First-principles data

Task: estimate the r2SCAN+rVV10 result for Fm-3m Ni(110) on F-43m TmNiSb(110).
Answer: shortest nearest-neighbor distance across the interface 2.44 Å and interface dipole 0.59 eV

Q: What does r2SCAN+rVV10 give for a HfO2(011) (Pbca)/WC(11-20) junction (remark: an idealized interface; this method failed its lab check)?
A: The inverse interface capacitance 1/Ci (ions relaxed) is 0.1 m²/F and the relaxed-ion equivalent oxide thickness change ΔEOT is 0.0 Å.